Computed values

Within r2SCAN meta-GGA, an O atom (bonded to 3 In and 1 Zn; 3.04 Å from the defect) at interstitial H (charge -1; as H on metal; nearest metals In at 1.9 Å, In at 2.0 Å, Ga at 2.6 Å, Ga at 3.1 Å and In at 3.1 Å) in amorphous In-Ga-Zn oxide (In:Ga:Zn = 2:2:1) (remark: such values missed their lab check; a learned potential made the glass; usually not the lowest form at this charge) is found to have a C_Q (e²qQ/h) of ¹⁷O of 2.06 MHz and an EFG asymmetry parameter η of 0.54.
Within r2SCAN meta-GGA, an O atom (bonded to 2 In and 1 Ga; 3.32 Å from the defect) at an O vacancy holding one H (charge -1; as H on metal; the missing O was bonded to 3 In; nearest metals In at 2.0 Å, In at 2.2 Å, In at 2.3 Å, Ga at 3.2 Å and Zn at 3.6 Å) in InGaZnO₄ in a low-density amorphous state at 4.75 g/cm³ (remark: such values missed their lab check; a learned potential made the glass; it may ionize in a larger cell; metals trap two of the electrons, and in HSE06 such forms are almost never as stable as charge +1) is found to have a C_Q (e²qQ/h) of ¹⁷O of 5.57 MHz and an EFG asymmetry parameter η of 0.52.
Within HSE06 on r2SCAN geometries, an O atom (bonded to 2 In and 1 Ga at 1.81 to 2.17 Å) in amorphous In-Ga-Zn oxide (In:Ga:Zn = 4:2:3) (defect-free, quenched sample 3) (remark: such values missed their lab check; a learned potential made the glass) is found to have a C_Q (e²qQ/h) of ¹⁷O of 5.24 MHz.
An O atom (bonded to 1 Ga and 2 Zn at 1.92 to 2.06 Å) in amorphous multicomponent oxide with In, Ga and Zn cations in a mole ratio of 1:3:2 (defect-free, quenched sample 7) was studied in HSE06 on r2SCAN geometries (remark: such values missed their lab check; a learned potential made the glass), where its C_Q (e²qQ/h) of ¹⁷O equals 3.68 MHz.
An O atom (bonded to 2 In and 2 Ga; 2.66 Å from the defect) at interstitial H (charge -1; as H on metal; nearest metals Ga at 1.7 Å, In at 2.3 Å, Ga at 2.5 Å, In at 2.8 Å and In at 3.1 Å) in amorphous ternary oxide containing indium and gallium in a mole ratio of 1 to 5 was studied in HSE06 on r2SCAN geometries (remark: such values missed their lab check; a learned potential made the glass; usually not the lowest form at this charge), where its C_Q (e²qQ/h) of ¹⁷O equals -2.52 MHz.
Within LAK on r2SCAN geometries, an O atom (bonded to 3 In and 1 Zn; 3.58 Å from the defect) at interstitial H (charge +1; as a hydroxyl; nearest metals Zn at 2.5 Å, Zn at 2.6 Å, Zn at 2.6 Å, Zn at 2.7 Å and Zn at 2.7 Å) in amorphous ternary oxide containing indium and zinc in a mole ratio of 1 to 1 (remark: such values missed their lab check; a learned potential made the glass; the structure isn't a minimum in HSE06; includes a lasting rearrangement of the glass) is found to have a C_Q (e²qQ/h) of ¹⁷O of 1.57 MHz.
Within LAK on r2SCAN geometries, an O atom (bonded to 4 In; 3.94 Å from the defect) at interstitial H (charge -1; as a hydroxyl; nearest metals In at 2.4 Å, In at 2.5 Å, In at 2.6 Å, Ga at 2.9 Å and In at 2.9 Å) in amorphous ternary oxide containing indium and gallium in a mole ratio of 3 to 1 (remark: such values missed their lab check; a learned potential made the glass; it may ionize in a larger cell; metals trap two of the electrons, and in HSE06 such forms are almost never as stable as charge +1) is found to have a C_Q (e²qQ/h) of ¹⁷O of 2.12 MHz.
Within r2SCAN meta-GGA, an O atom (bonded to 1 Ga and 3 Zn; 3.55 Å from the defect) at an O vacancy holding two H (charge +2; as one H on metal and a hydroxyl; the missing O was bonded to 2 Ga and 1 Zn; nearest metals Ga at 1.7 Å, Ga at 2.1 Å, Zn at 2.2 Å, Zn at 3.3 Å and Zn at 3.5 Å) in amorphous Ga-Zn oxide (Ga:Zn = 1:1) (remark: such values missed their lab check; a learned potential made the glass; the sign means little, as η is near 1) is found to have a C_Q (e²qQ/h) of ¹⁷O of 3.18 MHz and an EFG asymmetry parameter η of 0.90.
An O atom (bonded to 1 Ga and 2 Zn; 3.25 Å from the defect) at an O vacancy holding one H (charge -1; as H on metal; the missing O was bonded to 1 Ga and 2 Zn; nearest metals Ga at 1.9 Å, Zn at 2.0 Å, Zn at 2.5 Å, Zn at 3.5 Å and Zn at 3.6 Å) in amorphous In-Ga-Zn oxide (In:Ga:Zn = 1:1:4) was studied in LAK on r2SCAN geometries (remark: such values missed their lab check; a learned potential made the glass; metals trap two of the electrons, and in HSE06 such forms are almost never as stable as charge +1; includes a lasting rearrangement of the glass), where its C_Q (e²qQ/h) of ¹⁷O equals 5.04 MHz.
An O atom (bonded to 4 In; to 3 In without the defect; 2.42 Å from the defect) at interstitial H (charge -1; as H on metal; nearest metals In at 1.8 Å, In at 2.0 Å, In at 2.4 Å, In at 3.2 Å and In at 3.6 Å) in amorphous multicomponent oxide with In, Ga and Zn cations in a mole ratio of 4:1:1 was studied in HSE06 on r2SCAN geometries (remark: such values missed their lab check; a learned potential made the glass; the structure isn't a minimum in HSE06; usually not the lowest form at this charge; includes a lasting rearrangement of the glass), where its C_Q (e²qQ/h) of ¹⁷O equals 2.98 MHz.
An O atom (bonded to 1 Ga and 3 Zn; 3.48 Å from the defect) at an O vacancy (charge +2; the missing O was bonded to 3 In and 1 Zn; nearest metals In at 2.1 Å, In at 2.4 Å, Zn at 2.5 Å, In at 2.8 Å and Zn at 3.1 Å) in amorphous multicomponent oxide with In, Ga and Zn cations in a mole ratio of 2:1:1 was studied in r2SCAN meta-GGA (remark: such values missed their lab check; a learned potential made the glass; includes a lasting rearrangement of the glass), where its C_Q (e²qQ/h) of ¹⁷O equals 3.36 MHz and its EFG asymmetry parameter η equals 0.81.
An O atom (bonded to 1 In, 1 Ga and 1 Zn at 1.84 to 2.25 Å) in amorphous In-Ga-Zn oxide (In:Ga:Zn = 3:1:2) (defect-free, quenched sample 5) was studied in HSE06 on r2SCAN geometries (remark: such values missed their lab check; a learned potential made the glass; the sign means little, as η is near 1), where its C_Q (e²qQ/h) of ¹⁷O equals -3.58 MHz.
Within r2SCAN meta-GGA, an O atom (bonded to 1 In, 1 Ga and 1 Zn at 1.92 to 2.16 Å) in amorphous multicomponent oxide with In, Ga and Zn cations in a mole ratio of 3:1:1 (defect-free, quenched sample 2) (remark: such values missed their lab check; a learned potential made the glass) is found to have a C_Q (e²qQ/h) of ¹⁷O of 3.95 MHz and an EFG asymmetry parameter η of 0.25.
An O atom (bonded to 2 In and 1 Ga; 3.78 Å from the defect) at an O vacancy holding two H (charge 0; as two H on metals; the missing O was bonded to 2 In and 1 Ga; nearest metals Ga at 1.9 Å, In at 2.1 Å, In at 2.2 Å, Ga at 3.6 Å and In at 3.7 Å) in amorphous ternary oxide containing indium and gallium in a mole ratio of 1 to 1 was studied in LAK on r2SCAN geometries (remark: such values missed their lab check; a learned potential made the glass; the sign means little, as η is near 1), where its C_Q (e²qQ/h) of ¹⁷O equals -2.29 MHz.
An O atom (bonded to 4 In at 2.08 to 2.32 Å) in amorphous-phase In₂O₃ (defect-free, quenched sample 4) was studied in r2SCAN with semicore states (remark: such values missed their lab check; a learned potential made the glass), where its C_Q (e²qQ/h) of ¹⁷O equals -2.17 MHz.
An O atom (bonded to 4 In and 1 Zn; 2.97 Å from the defect) at an O vacancy holding one H (charge +1; as H on metal; the missing O was bonded to 4 In; nearest metals In at 1.9 Å, In at 2.3 Å, In at 2.3 Å, In at 2.4 Å and In at 3.8 Å) in amorphous multicomponent oxide with In, Ga and Zn cations in a mole ratio of 5:1:6 was studied in r2SCAN meta-GGA (remark: such values missed their lab check; a learned potential made the glass), where its C_Q (e²qQ/h) of ¹⁷O equals 1.16 MHz and its EFG asymmetry parameter η equals 0.43.
Within LAK on r2SCAN geometries, an O atom (bonded to 2 In and 1 Zn; 3.23 Å from the defect) at an O vacancy holding one H (charge +1; as H on metal; the missing O was bonded to 1 In and 2 Zn; nearest metals Zn at 1.8 Å, Zn at 1.9 Å, In at 2.8 Å, Zn at 2.8 Å and Zn at 3.3 Å) in amorphous multicomponent oxide with In, Ga and Zn cations in a mole ratio of 1:1:2 (remark: such values missed their lab check; a learned potential made the glass) is found to have a C_Q (e²qQ/h) of ¹⁷O of 4.31 MHz.
Within HSE06 on r2SCAN geometries, an O atom (bonded to 4 In; to 3 In without the defect; 3.68 Å from the defect) at interstitial H (charge +1; as a hydroxyl; nearest metals In at 2.7 Å, In at 2.7 Å, In at 2.8 Å, In at 2.8 Å and In at 2.9 Å) in amorphous multicomponent oxide with In, Ga and Zn cations in a mole ratio of 10:1:1 (remark: such values missed their lab check; a learned potential made the glass) is found to have a C_Q (e²qQ/h) of ¹⁷O of 1.67 MHz.
Within r2SCAN with semicore states, an O atom (bonded to 1 In and 4 Zn at 1.97 to 2.29 Å) in amorphous ternary oxide containing indium and zinc in a mole ratio of 1 to 5 (defect-free, quenched sample 2) (remark: such values missed their lab check; a learned potential made the glass) is found to have a C_Q (e²qQ/h) of ¹⁷O of -1.68 MHz.